First-principles data

Crystal; System; Method; Remark; ¹¹⁵In C_Q [MHz]
a-InGaZnO4 at a low density of 5.24 g/cm³; "In atom (bonded to 6 O; 3.08 Å from the defect) at interstitial H (charge -1; as a hydroxyl; nearest metals Ga at 2.4 Å, Zn at 2.5 Å, Zn at 2.5 Å, In at 2.6 Å and In at 3.1 Å)"; LAK on r²SCAN geometries; "such values missed their lab check, which had only other elements; a learned potential made the glass; metals trap two of the electrons, and in HSE06 such forms are almost never as stable as charge +1; includes a lasting rearrangement of the glass"; -182
In2O3 in the amorphous state; "In atom (bonded to 5 O; 3.80 Å from the defect) at interstitial H (charge +1; as a hydroxyl; nearest metals In at 2.7 Å, In at 2.7 Å, In at 2.8 Å, In at 3.1 Å and In at 3.3 Å)"; LAK on r²SCAN geometries; "such values missed their lab check, which had only other elements; a learned potential made the glass; includes a lasting rearrangement of the glass"; -114